| Formula | Space group | Theory | Result |
|---|---|---|---|
| SrCa2Zn3 | P4/mmm | r2SCAN | average Bader volume of Sr 21.6 Å³; average Bader volume of Ca 15.6 Å³; average Bader volume of Zn 34.3 Å³ |
| HfW2O8 | P213 | r2SCAN | average Bader volume of Hf 10.0 Å³; average Bader volume of W 11.4 Å³; average Bader volume of O 17.9 Å³ |